First-principles data

## FeYTlCl6 (C2, No. 5)
r2SCAN+U+rVV10 results
average Tl Bader charge: 0.80 e
average Y Bader charge: 2.18 e
average Fe Bader charge: 1.38 e
average Cl Bader charge: -0.73 e

## RhSbP (P21/c)
r2SCAN results
average Rh Bader charge: -0.29 e
average Sb Bader charge: 0.51 e
average P Bader charge: -0.22 e

## Fr2SbI5 (I4mm, No. 107)
r2SCAN+rVV10 results
average Fr Bader charge: 0.84 e
average Sb Bader charge: 1.01 e
average I Bader charge: -0.54 e

## ScY2S3 (P-3m1, No. 164)
r2SCAN results
average Y Bader charge: 1.73 e
average Sc Bader charge: 1.62 e
average S Bader charge: -1.69 e

## Pu3CuLi4S8 (R-3m, No. 166)
r2SCAN results
average Li Bader charge: 0.91 e
average Cu Bader charge: 0.71 e
average Pu Bader charge: 1.88 e
average S Bader charge: -1.25 e

## SrSn2S3 (P21/c)
r2SCAN+rVV10 results
average Sr Bader charge: 1.54 e
average Sn Bader charge: 1.02 e
average S Bader charge: -1.19 e

## YPtBi (F-43m)
r2SCAN+rVV10 results
average Y Bader charge: 1.75 e
average Pt Bader charge: -1.55 e
average Bi Bader charge: -0.20 e

## Pa3NaRb4Se8 (R-3m, No. 166)
r2SCAN+rVV10 results
average Rb Bader charge: 0.79 e
average Na Bader charge: 0.86 e
average Pa Bader charge: 2.04 e
average Se Bader charge: -1.27 e

## Mn2SrB6 (Immm, No. 71)
r2SCAN results
average Sr Bader charge: 1.33 e
average Mn Bader charge: 0.81 e
average B Bader charge: -0.49 e

## Sn2Ag4Te5 (R-3m, No. 166)
r2SCAN+rVV10 results
average Ag Bader charge: 0.15 e
average Sn Bader charge: 0.72 e
average Te Bader charge: -0.41 e

## PtGeSe3 (C2/m, No. 12)
r2SCAN+rVV10 results
average Pt Bader charge: 0.03 e
average Ge Bader charge: 0.97 e
average Se Bader charge: -0.33 e

## AlZnLa2 (Pmm2, No. 25)
r2SCAN results
average La Bader charge: 1.03 e
average Zn Bader charge: -1.01 e
average Al Bader charge: -1.05 e

## C13H10N2O8 (P-1, No. 2)
r2SCAN+rVV10 results
average C Bader charge: 0.67 e
average H Bader charge: 0.39 e
average O Bader charge: -1.24 e
average N Bader charge: -1.35 e

## (NH4)2MgF4 (P21/c)
r2SCAN+rVV10 results
average N Bader charge: -1.21 e
average H Bader charge: 0.51 e
average Mg Bader charge: 1.79 e
average F Bader charge: -0.87 e

## C12H14N4O8P2 (P-1, No. 2)
r2SCAN+rVV10 results
average C Bader charge: 0.36 e
average H Bader charge: 0.36 e
average P Bader charge: 3.88 e
average O Bader charge: -1.51 e
average N Bader charge: -1.30 e

## CrTb3Se6 (Pnnm, No. 58)
r2SCAN results
average Tb Bader charge: 1.87 e
average Cr Bader charge: 1.28 e
average Se Bader charge: -1.15 e

## BiLa3O7 (Cmcm, No. 63)
r2SCAN results
average La Bader charge: 2.16 e
average Bi Bader charge: 2.60 e
average O Bader charge: -1.30 e

## Ca3SnTe4 (Cmmm)
r2SCAN+rVV10 results
average Ca Bader charge: 1.47 e
average Sn Bader charge: 0.80 e
average Te Bader charge: -1.30 e

## Nb2MoCu (P4/mmm)
r2SCAN results
average Nb Bader charge: 0.71 e
average Mo Bader charge: -0.57 e
average Cu Bader charge: -0.85 e

## BaZn2Ge2 (I4/mmm)
r2SCAN results
average Ba Bader charge: 1.24 e
average Zn Bader charge: 0.13 e
average Ge Bader charge: -0.75 e

## Mo3V2Ti2 (R-3m, No. 166)
r2SCAN results
average Ti Bader charge: 1.07 e
average V Bader charge: 0.32 e
average Mo Bader charge: -0.93 e

## Ca3Rh (Cmcm)
r2SCAN+rVV10 results
average Ca Bader charge: 1.04 e
average Rh Bader charge: -3.11 e

## TiAg6F12 (R-3, No. 148)
r2SCAN results
average Ag Bader charge: 0.98 e
average Ti Bader charge: 2.53 e
average F Bader charge: -0.70 e

## SnInPt2Sr (P4/nmm, No. 129)
r2SCAN results
average Sr Bader charge: 1.46 e
average Pt Bader charge: -1.26 e
average In Bader charge: 0.48 e
average Sn Bader charge: 0.57 e